First-principles data

Task: estimate the GGA-PBEsol result for trigonal Ga5AlN6 [P31m, No. 157].
Answer: V/N 11.2 Å³ per atom

Q: What does optB86b-vdW give for orthorhombic HfCoCuAl [Pmm2, No. 25]?
A: The V/N is 14.4 Å³ per atom.